First-principles data

At the WC level, a neutral O vacancy defect (site 3 of 4) in Lu2O4Zn (space group C2/m, #12) (28-atom cell, μi = μi(pure element)) (remark: doubtful: it includes the strain energy of another functional's geometry) shows an E_form of 4.8 eV. According to HSEsol, Au2InTm2 (space group P4/mbm, #127) has a N(E) within ~0.2 eV of EF of 0.524 states/eV per atom, a spin polarization ratio near the Fermi energy of -6.39 % and a largest local magnetic moment (spin contribution) of 2.007 μ_B. According to AM05, the (11-20) surface of HgGa4As4S (space group R3m) (4.0 Å film) (remark: doubtful: the cells may differ in a second way, such as a distortion that only some of them made, so their differences needn't come from the stated change) has a CBM depth below vacuum of 3.6 eV. According to HISS, a neutral Se self-interstitial in Pd3Se2 (space group R32, #155) (45-atom host supercell) has a N(E) within ~0.4 eV of EF of 0.340 states/eV per atom. At the r2SCAN+D3(BJ) level, a neutral I vacancy defect in F2ILa (space group R-3m, #166) (32-atom host supercell) shows a net μ_spin per cell of 1 μ_B and a largest local magnetic moment (spin contribution) of 0.093 μ_B. According to PBEsol, Fe2NiPt (space group R-3m, #166) has a polycrystalline longitudinal sound velocity of 5.320 km s⁻¹, a transverse acoustic velocity vT in polycrystalline form of 2.796 km s⁻¹ and a Debye temperature (elastic) of 402.9 K. According to r²SCAN, the (101) face of Cu2Pt3W (space group P4/mmm, #123) (5.4 Å thick) has a mean NN distance of 2.553 Å, a film thickness measured between the outermost atomic centers of 4.476 Å and a min. internuclear distance of 2.470 Å. At the PBEsol level, the (100) surface of Ag2InGaSe2Te2 (space group C2) (6.2 Å film) (remark: doubtful: the cells may differ in a second way, such as a distortion that only some of them made, so their differences needn't come from the stated change) shows a CBM depth below vacuum of 4.7 eV. According to rev-vdW-DF2, the (010) face of Cu2HfSe5Sr2 (space group C2/m, #12) (8.0 Å thick) (remark: doubtful: it includes the strain energy of another functional's geometry) has an E_surf of 0.6 J/m^2. According to r²SCAN, an Ag dopant on a Ru site in Co3Cu2RuTi6 (space group P4mm, #99) (site fraction 1/4) (remark: doubtful) has a N(E) within ~0.4 eV of EF of 0.765 states/eV per atom, a spin polarization ratio near the Fermi energy of 21.76 % and a largest local magnetic moment (spin contribution) of 1.512 μ_B. At the rVV10 level, Ba5Ga (space group P4/mmm, #123) shows a C33 of 15.63 GPa, a C44 of 8.72 GPa, a polycrystalline Poisson's ratio ν (Hill average) of 0.252, a polycrystalline longitudinal sound velocity of 2.259 km s⁻¹, a transverse acoustic velocity vT in polycrystalline form of 1.300 km s⁻¹ and a Debye temperature (elastic) of 116.1 K. According to HSE06, Cl substituting for S in PdPt3S4 (space group P42/m) (1 in 16) has a theoretical maximum gap around the Fermi energy of 0.978 eV and a theoretical gap between the highest occupied and lowest unoccupied levels of 0.000 eV. According to r²SCAN, the (0001) face of NbNi3 (space group P63/mmc, #194) (8.5 Å thick) has a theoretical E_gap of 0.0 eV. According to vdW-DF3-opt1, Sb2Se5Sn2 (space group P-3m1, #164) has a theoretical gap between the highest occupied and lowest unoccupied levels of 0.124 eV. According to r²SCAN, neutral Au at an interstitial site in EuGe2-type barium disilicide (Ba-rich limit, 27-atom supercell) has an E_form of 1.4 eV. According to PBEsol, Am4AsP3 (space group Pm-3m, #221) has an average volume per atom of 23 Å³ per atom.